DFT results

## gaseous Ta(NtBu)H3⁺, doublet, rearranged, cation of: (tert-butylimido)trihydridotantalum
ωB97X-D3(BJ) results
Hirshfeld charge of the tantalum atom: 0.92 e
Hirshfeld ρs(Ta): 0.97

## clean (100)-oriented TiN surface, reaction [CH3S]* + MoCl5 → Cl* + [CH3S]MoCl4 at a full inhibitor layer of methanethiol (bound by MeSH → CH3S* + ½ H2; 6.2 per nm²), 1.78 nm² surface unit cell
optB88-vdW//r2SCAN+rVV10 results
remark: not checked against measurements; its electronic state is in doubt; other bonds change too
energy of the adsorbed products relative to the separated reactants: -1.36 eV

## unsupported (001) thin film of β-phase (C2/m) Ga2O3 with a thickness of 6 cation layers, Miller indices referred to a 12.2 × 3.0 × 5.8 Å cell, 2×1 surface cell, 1 NH3 adsorbed per 37 Å² cell on each surface
r2SCAN on r2SCAN+rVV10 geometries results
remark: not checked against measurements; sensitive to the arrangement of H
abs. face-to-face vacuum-level offset: 0.00 eV

## *CH2OH → *HCHO + *H on the Co/Si-terminated CoSi(100) facet
rev-vdW-DF2 results
remark: this method missed its lab check
forward barrier Ea,fwd, referenced to the adsorbed reactant: 0.60 eV

## SiO2 (space group P3_121, No. 152), α-quartz, uniaxial compression along [0001], all other stress components relaxed
DFT (r2SCAN) results
lateral strain normal to both the load axis and [2-1-10] at 12% axial compression: 4.1 %

## reduced-density amorphous InGaZnO4 (ρ = 4.75 g cm⁻³), O atom (bonded to 1 In and 2 Ga at 1.83 to 2.22 Å), defect-free, melt-quenched sample 7
HSE06 on r2SCAN geometries results
remark: such values missed their lab check; a learned potential made the glass
NQCC C_Q for ¹⁷O: 4.03 MHz

## CaRh2B2 (space group Fddd, No. 70), r2SCAN-optimized geometry with lattice parameters a < b < c
DFT-PBEsol results
mean Fermi velocity vF: 4.54 ×10⁵ m/s

## wurtzite GaN with Mg on 12.5% of the cation sites and compensating vacancies on 4.17% of the N sites, stress-free, one quasi-random Ga42Mg6N46 cell
r2SCAN+rVV10 results
remark: this method missed its lab check
ion-clamped dielectric constant perpendicular to c: 5.83
high-frequency relative permittivity ε∞ along c: 5.94

## gaseous RuCl(CO)4, name: tetracarbonylchlororuthenium
ωB97X-D3(BJ) results
lowest Hirshfeld spin population among the carbonyl ligands: 0.06
maximum net Hirshfeld spin population (α − β) on one metal-bound CO: 0.09

## gas-phase electron-impact dissociative ionization e + CH2FCH=CH2 → H⁺ + CH2FCCH2 + 2e, parent molecule: 3-fluoropropene
B2GP-PLYP-D3(BJ)//ωB97X-D3(BJ) results
remark: this method's mean absolute error is over its lab check's limit
0 K thermochemical threshold energy: 18.16 eV

## reaction Ru(C2H5)Cp(CO)2* → RuCp(CO)2* + C2H5* on Ru(0001) precovered with 3.1 C2H5 per nm², 1.59 nm² surface supercell
harmonic transition-state theory on RPBE//rev-vdW-DF2 results
remark: the barrier may be too high, as the path starts above the reactants' lowest state; may be too fast, as any rise to the separated fragments isn't counted; the reactant is unbound in this method, so this means little
log10 k_fwd (s⁻¹) at 200 °C: 4.5
log10 k_fwd (s⁻¹) at 300 °C: 6.1
log10 k_fwd (s⁻¹) at 400 °C: 7.2

## gas-phase dissociative electron attachment e⁻ + SiCl3(acac) → SiCl3⁻ + acac, acac: acetylacetonato
PBE0-D3(BJ)//ωB97X-D3(BJ) results
remark: not checked against measurements
0 K thermochemical threshold energy: 1.19 eV

## otherwise H-covered 4H-SiC(0001), reaction SiH2Cl2(g) → SiHCl2* + H* (dissociative adsorption) at two neighbouring top atoms (bare Si and bare Si), 0.98 nm² cell
rev-vdW-DF2//r2SCAN+rVV10 results
remark: not checked against measurements; its electronic state is in doubt
reaction energy ΔE, separated reactants → product: -2.84 eV

## HfO2/GaAs(110), Hf atom (bonded to 7 O at 2.06 to 2.27 Å; 5.2 Å into the amorphous HfO2 from the interface) in a stack
HSE06 ΔSCF results
remark: atoms' shifts narrowly missed their lab check; one small model of the interface; the frozen core made Hf's shifts 21% too large in test molecules
ΔBE(Hf 4f) vs. the amorphous HfO2 interior mean: 0.17 eV

## SiH3CH2CHCH2* → CH2CHCH2* + SiH3* on Si-terminated CoSi2(111)
harmonic transition-state theory on rev-vdW-DF2 results
remark: this method missed its lab check on barriers
log10 k_fwd (s⁻¹) at 200 °C: 0.1
log10 k_fwd (s⁻¹) at 300 °C: 2.2
log10 k_fwd (s⁻¹) at 400 °C: 3.7
log10 kb (s⁻¹ per site, unit coverages) at 300 °C: -4.3
common logarithm of the reaction probability per molecule striking the surface from the gas at 300 °C: -10.0

## gas-phase reaction ZrCl3(NEt2) → ZrHCl3 + EtN=CHMe
transition-state theory on ωB97M(2)//PBE0-D3(BJ) results
remark: not checked against measurements; the saddle lies below the separated products
log10 k∞ (s⁻¹) at 200 °C: -6.5
log10 k∞ (s⁻¹) at 300 °C: -3.0
log10 k∞ (s⁻¹) at 400 °C: -0.5

## the reaction TaBr2* + H* → TaBr* + HBr* on N-terminated ε-TaN(10-11)
rev-vdW-DF2 results
remark: this method missed its lab check; only an estimate, as no saddle converged
Ea relative to separately adsorbed reactants: 3.07 eV

## the reaction CH3CCHC* → CH2CCHC* + H* on Ni/Si-terminated NiSi(111)
harmonic transition-state theory on r2SCAN+rVV10//rev-vdW-DF2 results
remark: the same calculation in rev-vdW-DF2 missed its lab check on barriers
log10 k_fwd (s⁻¹) at 200 °C: 0.0
log10 k_fwd (s⁻¹) at 300 °C: 2.0
log10 k_fwd (s⁻¹) at 400 °C: 3.5
log10 kb (s⁻¹ per site, unit coverages) at 300 °C: 2.5

## diamond-cubic Ge (space group Fd-3m, No. 227), substitutional barium
DFT (r2SCAN) results
net atomic charge of Ba from Bader analysis, defect charge state 0: 1.15 e
net atomic charge of Ba from Bader analysis, defect charge state -1: 1.18 e
net atomic charge of Ba from Bader analysis, defect charge state -2: 1.19 e

## hydroxylated MgO(111), with 13.1 bridging OH per nm², reaction O-H* + SiMe3(NMe2) → O-SiMe3* + HNMe2 (first ligand exchange), 0.91 nm² cell
r2SCAN+rVV10 results
remark: other bonds change too
zero-point energy correction to the reaction energy from the separated reactants to the separated products: 0.06 eV

## fourth transition state in the aqueous cleavage of the Si-O bond of SiF3-OH by water, 3 further explicit waters, in pure water, associative path; at this point: Si-O breaks
B3LYP-D4/C-PCM results
length of the Si–O bond to the leaving group: 2.534 Å
modulus of the imaginary frequency ωi: 48 cm⁻¹

## single W adatom on the Ta_0.75Co_0.25 top layer of Ta(110)
r2SCAN+rVV10 results
remark: not checked against measurements; the adatom is metastable, as it's lower once it enters or rearranges the surface; it may sink or react before it hops; the slab's magnetism may be an artefact; the added element's arrangement is assumed
adatom migration barrier for hopping in the most favourable direction: 1.993 eV
Ea for exchange with a surface atom: 0.220 eV

## amorphous TiO2 with 4.1 OH per nm², aniline adsorbed, 1.46 nm² cell
optB88-vdW//r2SCAN+rVV10 results
remark: not checked against measurements; one patch of a glass that a learned potential made
non-dissociative adsorption energy (negative if bound): -1.36 eV

## bixbyite In2O3, iron-on-indium substitution, charge +1, spin 2, on the In site with 6 O at a mean 2.19 Å, about C2 symmetry, nucleus: O with 1 Fe at 2.03 Å and 3 In at 2.17 to 2.24 Å, 2.03 Å from the atom with the most spin, mean of 2 alike
DD-PBE0 on HSE06 geometries results
a_iso(¹⁷O): -4.39 MHz
A_dip(¹⁷O) (A∥ = A_iso + 2A_dip): 0.69 MHz
electric quadrupole interaction constant eQV_zz/h of O-17: -2.84 MHz
Voronoi spin population of the atom: -0.012 electrons